Simulation summary

Calculations on CuZr (Cmcm) (+1% uniaxial strain along [001]) with MEAM (force field) (remark: doubtful: it relaxed to a cell whose proportions differ from the given one's by over 8%) yield a volume per atom of 17.6 Å³ per atom.
Calculations on monoclinic Al1 Ga2 In1 P4 (Cm) with PET-MAD-S 1.6 (machine-learned potential) yield a volume per atom of 21.6 Å³ per atom.
With GGA-PBEsol, we obtain for tetragonal Mn1 O4 Os1 Sr1 (I4mm) a volume per atom of 12.6 Å³ per atom.
Calculations on tetragonal Na3 Nb1 O8 (I-42m) (+1% biaxial strain in the (001) plane) with PET-OMAD-S (machine-learned potential) yield a volume per atom of 12.5 Å³ per atom.
Calculations on orthorhombic As1 B1 In1 P1 (Pmn21) with PET-OMAD-S+D3(BJ) (machine-learned potential) yield a volume per atom of 18.1 Å³ per atom.
Calculations on tetragonal Hf1 N5 Nb4 (I4/mmm) with GGA-PBE yield a volume per atom of 11.0 Å³ per atom.
With r2SCAN+rVV10, we obtain for 3R-NbS2 a volume per atom of 19.8 Å³ per atom.
With GGA-PBEsol, we obtain for orthorhombic Co1 Hf1 Ni1 Si2 (F222) (F222 order) a volume per atom of 13.1 Å³ per atom.